Compound, Space group, System, Method, Remark, Result
3C-SiC, F-43m, "interstitial K, with the pure elements as reservoirs", HSE06, a lower state may be missing; not checked against measurements, midgap formation energy 13.40 eV; favoured charge state with the Fermi energy at the middle of the band gap 1 e; formation energy E_f of the defect with charge +1 for a Fermi level at the top of the valence band 12.29 eV; formation energy E_f of the defect with charge 0 for a Fermi level at the top of the valence band 14.33 eV
gaseous Rh(PF3)2⁺, -, cation of: bis(trifluorophosphine)rhodium, ωB97M-V//ωB97X-D3(BJ), -, ground-state spin multiplicity (2S + 1) 1
Ge(110) surface covered with adsorbed chlorine, -, "reaction GeH4(g) + Cl* → GeH3* + HCl(g) (exchange with a surface group; the two bonds swap partners) at a surface Ge atom, A = 1.36 nm² per surface cell", transition-state theory on ωB97M-V//r2SCAN+rVV10, not checked against measurements; includes the strain of a crowded layer, log10 of the reaction rate per free site in s⁻¹ from the gas at 1 Torr and 300 °C -19.4; log10 of the reaction rate per free site in s⁻¹ from the gas at 1 Torr and 400 °C -16.0; log10 of the reaction rate per free site in s⁻¹ from the gas at 1 Torr and 500 °C -13.6; log10(k/s⁻¹) from the adsorbed state at 300 °C -12.5; log10(k/s⁻¹) from the adsorbed state at 400 °C -9.1
"aminated monoclinic HfO2(001) slab (bridging NH2: 3.8 nm⁻², bridging OH: 3.8 nm⁻²) with 3.8 HF nm⁻² adsorbed", -, surface area of 1.05 nm² per cell, r2SCAN+rVV10, "a rebuilt layer, which a real surface needn't reach; the starting surface has a lower form", "mean Bader charge of added F bonded to 2 Hf -0.80 e; d(F-Hf), mean for added F bonded to 2 Hf 2.187 Å"
bare amorphous InGaZnO4 substrate, -, "C atom (bonded to H, 2 C and Hf; one of 5 alike) of intact adsorbed HfCp(NMe2)3, adsorbed at an areal density of 0.86/nm²", r2SCAN ΔSCF on r2SCAN+rVV10 geometries, "its lab check passed, but had no case like this; one small patch, and a learned potential made the glass", "C 1s core-level binding energy (CLBE, from the surface's pre-adsorption vacuum level, aligned to one measured peak) 290.79 eV"
"(OH + H)/Si(100)-(2×1) (one pair per dimer, all OH on one side of the row)", -, "surface O atom (bonded to Si, and to Hf of the adsorbate; level with the adsorbate-free surface's top heavy atom) beside the adsorbed product of the step O-H* + Hf(NEtMe)4 → O-Hf(NEtMe)3* + HNEtMe, adsorbed at an areal density of 0.85/nm²", HSE06 ΔSCF on r2SCAN+rVV10 geometries, "its lab check passed, but had no case like this; the product may have lower forms", "O 1s core-level binding energy (CLBE, from the surface's pre-adsorption vacuum level, aligned to one measured peak) 535.16 eV"
fluorine-on-oxygen substitutional defect in amorphous indium-gallium-zinc oxide (In:Ga:Zn molar ratio of 3:2:1), -, "parent site O, CN = 4: Ga (2.00 Å), In (2.15, 2.17, 2.23 Å)", HSE06, a learned potential made the glass; not checked against measurements; one site in one model, "reaction energy Er for occupying the vacant O site from ½F2 (charge state going from 0 to +1, electron chemical potential at the CBM, negative if downhill) -4.80 eV; reaction energy Er for occupying the vacant O site from ½F2 (charge state going from +2 to +1, electron chemical potential at the CBM, negative if downhill) -4.14 eV"
amorphous In-Ga-Zn oxide (In:Ga:Zn = 10:1:1), -, "In atom (bonded to 5 O and 1 H; to 5 O without the defect; 2.12 Å from the defect) at interstitial H (charge -1; as H on metal; nearest metals In at 1.8 Å, In at 2.1 Å, In at 2.8 Å, In at 2.8 Å and In at 2.8 Å)", LAK on r2SCAN geometries, "such values missed their lab check, which had only other elements; a learned potential made the glass; usually not the lowest form at this charge; the sign means little, as η is near 1", ¹¹⁵In nuclear quadrupole coupling constant (C_Q) -175 MHz